Computed values

compound; case; theory; remark; result
amorphous SiO2 with 4.1 OH per nm²; etch step (*O)3SiF + HF(g) → (*O)2SiF2 + *OH (HF breaking the Si-O back bond, with a neighbouring group of the surface as the proton's relay), at a site where one Si atom starts bonded to F at 1.59, O at 1.60, O at 1.63, O at 1.63 Å, 1.45 nm² cell; transition-state theory on ωB97M-V//r2SCAN+rVV10; "r2SCAN+rVV10 missed its lab check on barriers; one patch of a glass that a learned potential made; one site of one small amorphous model; the reference surface relaxed to a lower form; the surface is metastable, as it has a lower form"; "log10 of the rate of crossing the barrier in s⁻¹ (from the gas at 1 Torr, per free site, 25 °C) -17.0; log10 of the rate of crossing the barrier in s⁻¹ (from the gas at 1 Torr, per free site, 250 °C) -9.0; log10 of the rate of crossing the barrier in s⁻¹ (from the gas at 1 Torr, per free site, 600 °C) -4.7; log10 of the rate constant of crossing the barrier in s⁻¹ (from the adsorbed state, 25 °C) -16.1; log10 of the rate constant of crossing the barrier in s⁻¹ (from the adsorbed state, 250 °C) -4.0; log10 of the rate constant of crossing the barrier in s⁻¹ (from the adsorbed state, 600 °C) 2.4"
clean Si(001)-(2×1) with rebonded SB steps; reaction Si2H6(g) → Si2H5* + H* (dissociative adsorption) at the two atoms of the upper terrace's last dimer (bare Si and bare Si), surface cell area 4.73 nm²; transition-state theory on HSE06-D3(BJ)//r2SCAN+rVV10; "r2SCAN+rVV10 missed its lab check on barriers; the steps were kept buckled, though a level form with spins is lower in some methods"; "log10 of the rate of crossing the barrier in s⁻¹ (from the gas at 1 Torr, per free site, 400 °C) 4.6; log10 of the rate of crossing the barrier in s⁻¹ (from the gas at 1 Torr, per free site, 600 °C) 4.0; log10 of the rate of crossing the barrier in s⁻¹ (from the gas at 1 Torr, per free site, 800 °C) 3.6; log10 of the rate of crossing the barrier in s⁻¹ (from the gas at 1 Torr, per free site, 1000 °C) 3.4; log10 of the rate constant of crossing the barrier in s⁻¹ (from the adsorbed state, 400 °C) 9.2; log10 of the rate constant of crossing the barrier in s⁻¹ (from the adsorbed state, 600 °C) 9.8"